CIN [No. 59]
functional: HLE17
electron band mass: 1.12 m_0